Calculations on NaCl(100) [Fm-3m] grown on SrF2(110) [Fm-3m] with r2SCAN+rVV10 with HSE06 band edges yield a valence offset (film less substrate) of 2.62 eV and a conduction offset (film less substrate) of 0.239 eV.